DFT results

SCAN predicts that TiSiO4 (Pmc2_1) (remark: doubtful) has a CBM effective mass of 2.48 m_e. r2SCAN gives MgZnSnO4 (Pmc21) a CBM effective mass of 0.25 m_e. PBE predicts that Ga5PAs4 (R3m) has a CBM effective mass of 0.03 m_e. PBEsol predicts that Ga3Al2AsSb4 (Cm) (remark: doubtful) has a CBM effective mass of 0.04 m_e. r2SCAN predicts that YInZn2Si2N6 (P1) has a CBM effective mass of 0.28 m_e. r2SCAN gives Al3In3WO12 (R3) a CBM effective mass of 0.39 m_e. PBE predicts that HfPt2Se6 (C2/m) (remark: doubtful: the gap is so narrow that the bands may be inverted) has a CBM effective mass of 0.31 m_e. PBE predicts that Sr4Se3S (Pm-3m) has a CBM effective mass of 0.40 m_e. r²SCAN+rVV10 predicts that MgZn2Si3N6 (Cm) has a CBM effective mass of 0.27 m_e. PBEsol predicts that In2Ga4P2SbAs3 (P1) (remark: doubtful: the gap is so narrow that the bands may be inverted) has a CBM effective mass of 0.02 m_e. r²SCAN+D3(BJ) predicts that InGa3Al2As6 (Pm) has a CBM effective mass of 0.08 m_e. PBE+D3 predicts that a sheet of InGaS2 (P-3m1) (3 layers) has a CBM effective mass of 0.20 m_e.